Q: What does mBEEF give for ordered K<sub>0.5</sub>Li<sub>0.5</sub>Br (Cmcm, no. 63)?
A: The calculated smallest valence-to-conduction band gap at the same k-point is 5.547 eV.

Q: What does MS-PBEl give for the (010) surface of Cs2Cd2SnTe4 (C2/m) (4.6 Å film)?
A: The calculated smallest valence-to-conduction band gap at the same k-point is 1.558 eV.